First-principles data

| Compound | Case | Functional | Remark | Shortest bond length O-Zr [Å] | Longest bond length O-Zr [Å] | Bond length O-Al (to the adsorbate) [Å] |
|---|---|---|---|---|---|---|
| monoclinic ZrO<sub>2</sub>(001) hydroxylated to 7.5 bridged OH groups/nm² | surface O atom (bonded to 2 Zr, and to Al of the adsorbate; 0.6 Å below the adsorbate-free surface's top heavy atom) beside the adsorbed product of the step O-H* + AlCl3 → O-AlCl2* + HCl, at a coverage of 0.93/nm² | r2SCAN+rVV10 | the product may have lower forms | 2.10 | 2.20 | 1.80 |